According to vdW-DF2, atomic Cl adsorbed on bare Ru(0001) (coverage 0.99 per nm²) has a shortest bond from adsorbate Cl to surface Ru of 2.59 Å.